Computed values

Formula & Symmetry & Method & Result \\
\hline
Hf2MoTc & Fm-3m, #225 & r2SCAN & V/N 18 A^3/atom \\
Pd5GaBi & P4/mmm, #123 & anisotropic Eliashberg theory in PBEsol & superconducting transition temperature from anisotropic Eliashberg theory 0.0 K \\